ZrCl3 [C2/m] / r2SCAN+D4 / formation energy: -2.11 eV per atom; vs measured: ZrCl3 (phase not stated): formation enthalpy -179 kcal/mol (single crystal, 298.15 K)
AgSbP2Se6 [R-3] / DFT-r2SCAN / formation energy: -0.20 eV per atom
ZnHf2 [I4/mmm] / DFT-r2SCAN / formation energy: -0.20 eV per atom
Hf2In3NCl2 [P-3m1] / r2SCAN+rVV10 / formation energy: -1.12 eV per atom
Nb2PN [P63/mmc] / DFT-r2SCAN / formation energy: -0.99 eV per atom
CuZr3Te6 [P31m] / DFT-r2SCAN / formation energy: -0.91 eV per atom
TbLiTe2 [I41/amd] / r2SCAN+rVV10 / formation energy: -1.51 eV per atom
Ca5Sb6P2 [C2/m] / DFT-r2SCAN / formation energy: -0.77 eV per atom
CuCaICl2 [P-3m1] / r2SCAN+rVV10 / formation energy: -1.74 eV per atom
PdNaH [P-6m2] / DFT-r2SCAN / formation energy: -0.22 eV per atom
Ca2Ti3O8 [Cmm2] / DFT-r2SCAN / formation energy: -3.36 eV per atom
ReTe2 [P21/c] / r2SCAN+rVV10 / formation energy: -0.03 eV per atom
Na2TeO3 [P21/c] / r2SCAN+rVV10 / formation energy: -1.64 eV per atom; vs measured: formation enthalpy -1003 kJ/mol
Mg2LaSi2H [P4/mmm] / DFT-r2SCAN / formation energy: -0.51 eV per atom
PdZr2H2 [I4/mmm] / DFT-r2SCAN / formation energy: -0.59 eV per atom
GeSe [Cmc21] / r2SCAN+rVV10 / formation energy: -0.18 eV per atom; vs measured: GeSe (Pnma): formation enthalpy -50.3 kJ/mol (298.15 K)